[PBEsol] HfNi2Cu (I4/mmm, No. 139): Debye temperature derived from elastic moduli = 365.0 K
[LDA] Ta2Nb (I4/mmm, No. 139): Debye temperature derived from elastic moduli = 256.2 K
[PBEsol] Ba2CuO3 (Immm): Debye temperature derived from elastic moduli = 330.5 K
[PET-OMAD-S (machine-learned potential)] magnesium sulphide (P6_3mc, No. 186), P63mc starting geometry: Debye temperature derived from elastic moduli = 339.6 K
[PBEsol] BaMg2As2O8 (R-3, No. 148): Debye temperature derived from elastic moduli = 433.2 K
[PBEsol] CaLaPt4 (Immm): Debye temperature derived from elastic moduli = 171.5 K
[PBEsol] Al4SnSiS2 (I-4): Debye temperature derived from elastic moduli = 369.0 K
[PBEsol] CdPt3O6 (Cmmm, No. 65): Debye temperature derived from elastic moduli = 377.7 K